DFT results

compound & space group & method & avg. NN distance at the Zr site (8 neighbors) [Å] \\
\hline
Hf2ZrNiSi4 & Pm & PBE & 2.778 \\